Simulation summary

vdW-DF-cx predicts that TiHf2C3 [I4/mmm] (remark: doubtful: it includes the strain energy of another functional's geometry) has a ΔE_f of -1.01 eV per atom.
hybrid DFT (HSE06) gives InY2CaO [P4/mmm] an elastic stiffness coefficient c33 of 127.0 GPa, an elastic stiffness coefficient c44 of 61.15 GPa, a Poisson's ratio from the Hill-averaged bulk and shear moduli of 0.203, a longitudinal sound speed in the polycrystalline material of 5.330 km/s, a polycrystalline shear wave velocity of 3.253 km/s and a Debye temperature Θ_D from the average sound velocity of 381.9 K.